Within revPBE+D3(BJ), aluminum nitride is found to have a conduction-band effective mass of 0.33 m0.
Within LDA, monoclinic Mg₆O₅S in #10 (-0.75% uniaxial strain parallel to [010]) is found to have a conduction-band effective mass of 0.31 m0.
Within PBE+D3, LiLaSn2O6 in P4/mmm is found to have a conduction-band effective mass of 0.19 m0.
Within PBE, tetragonal Ge₃SSeTe in #107 is found to have a conduction-band effective mass of 0.24 m0.
Within PBEsol+D3, monoclinic AlCu₃In₂O₆ in #12 (under uniaxial strain of +4.5% in the [001] direction, other dimensions fixed) is found to have a conduction-band effective mass of 0.44 m0.
KCaPbNbO6 in F-43m was studied in PBEsol, where its conduction-band effective mass equals 0.29 m0.
Within LDA, monoclinic ordered Mg₀.₃₇₅Cd₀.₅Hg₀.₁₂₅Se in #6 is found to have a conduction-band effective mass of 0.09 m0.
Within PBE+D3(BJ), monoclinic Cl₆PbSi in #5 (-1.2% uniaxial strain parallel to [100]) is found to have a conduction-band effective mass of 1.58 m0.